Simulation summary

Pca2₁ ZrO2 with 6.25% Cr on cation sites, compensated by vacancies on 1.56% of O sites, fully relaxed, single Zr30Cr2O63 SQS; DFT (LDA) (remark: not checked against measurements); calculated electronic band gap (counting any defect levels): 1.41 eV
gas-phase reaction MoOF4 + Si(OOH)(OSiH3)3 → MoO(OOSi(OSiH3)3)F3 + HF, second reactant: a molecular model of a hydroperoxide; surface modeled: silica; r2SCAN-D4//ωB97X-D3(BJ) (remark: not checked against measurements; another of the model's groups binds in the highest saddle, which may lie too low); 298 K activation enthalpy for the singlet channel measured from the separated-reactant asymptote: 9.2 kJ/mol
4H-silicon carbide, point defect Ru_{C}, polytype 4H, cubic (k) C lattice site, charge state 0; DFT (PBEsol) (remark: from a small supercell, whose images affect the defect strongly); nearest-neighbor Ru–Si distance (4 Si atoms): 2.16 angstrom; stretching force constant between ruthenium and each of its 4 nearest silicon atoms: 19.6 eV/Å²
free-standing ZrO2 slab (parent phase: monoclinic P21/c, orientation: (-111), cation layers: 5), peroxide-type oxygen adsorption on both sides, 1 O per side per 44 Å² cell; r2SCAN+rVV10 (remark: not checked against measurements); average bond distance in metal layer 1 counting inward from the surface (mean of top and bottom): 2.128 angstrom; average bond distance in metal layer 2 counting inward from the surface (mean of top and bottom): 2.144 angstrom; average bond distance in metal layer 3 counting inward from the surface (mean of top and bottom): 2.142 angstrom